PBE run on CoSn2 [I4/mcm], (101) surface, 4.1 Å film (remark: doubtful: it includes the strain energy of another functional's geometry) finished: E_surf = 0.65 J m⁻²
r2SCAN run on RuNiGe2 [P4/mmm], (110) surface, 6.4 Å film (remark: doubtful: it includes the strain energy of another functional's geometry) finished: E_surf = 0.77 J m⁻²
PBE run on CoPdSi2 [P21], (100) surface, 4.6 Å film finished: E_surf = 0.93 J m⁻²
PBEsol run on B12Th (001) surface [Fm-3m, No. 225], 7.6 Å film finished: E_surf = 3.78 J m⁻²
PET-OMAD-S+D3(BJ) (machine-learned potential) run on chalcopyrite CuGaSe2 (110) surface [I-42d, No. 122], 9.9 Å film finished: E_surf = 0.68 J m⁻²
PW91 run on rutile SnO2 [P42/mnm], (100) surface, 9.6 Å film finished: E_surf = 1.09 J m⁻²
LDA (VWN) run on Al2Ti (010) surface [Cmmm, No. 65], 12.2 Å film (remark: doubtful: it includes the strain energy of another functional's geometry) finished: E_surf = 1.82 J m⁻²
RPBE+D3 run on low quartz (O2Si), (0001) surface plane, 7.3 Å film (remark: doubtful: it includes the strain energy of another functional's geometry) finished: E_surf = 2.25 J m⁻² [experimental value: O2Si (quartz, P3121): mean surface energy = 0.78 J/m² (powder)]
PET-OMAD-S (machine-learned potential) run on C54 Si2Ti (100) surface, 5.9 Å film finished: E_surf = 2.29 J m⁻²
r2SCAN run on rutile F2Mg (101) surface [P4_2/mnm, No. 136], 5.2 Å film finished: E_surf = 0.88 J m⁻²
PBEsol run on Hf2S (10-10) surface [P6_3/mmc, No. 194], 5.8 Å film finished: E_surf = 2.21 J m⁻²
LDA run on AlBNP [Cm], (010) surface, 4.6 Å film (remark: doubtful: it includes the strain energy of another functional's geometry) finished: E_surf = 1.32 J m⁻²